Compound  Space group  Functional  Density ρ [g/cm³]  E_hull (compound itself excluded from the hull) [meV/atom]
Co₂AlO₄  Imma, #74  r2SCAN+U  5.23  -1